Simulation summary

compound	symmetry	case	functional	mean bond length d_Si–As from the defect Si to its 3 nearest As atoms (64-atom host supercell, 1×1×1 k-mesh) [Å]
zinc-blende gallium arsenide	F4̄3m, cubic	silicon atom occupying a gallium lattice site complexed with an arsenic monovacancy, charge state 0, Cs symmetry	HSE06 at r²SCAN's lattice	2.452